Simulation summary

| compound | symmetry | method | result |
|---|---|---|---|
| Cu4Zn3Al | Im-3m | r²SCAN | crystallographic density D_x 7.90 g/cm³; decomposition energy (negative if stable) 16 meV atom⁻¹; atomisation energy per atom 3.09 eV per atom; electronic density of states at the Fermi level N(E_F) 0.22 per eV per atom |
| orthorhombic ordered Ba0.5Sr0.5C2 | Cmmm, no. 65 | r²SCAN | atomic volume 21.6 A^3/atom |
| orthorhombic TlFeO3 | Pnma, no. 62 | r2SCAN+U | largest atom-resolved magnetic moment 3.96 Bohr magnetons; spontaneous magnetization 0.00 T; energy change from FM to the most stable non-FM ordering -189 meV per magnetic atom |
| monoclinic ordered PbZr0.75Ti0.25O3 | Cm, no. 8 | HSE06 | atomic volume 14.2 A^3/atom |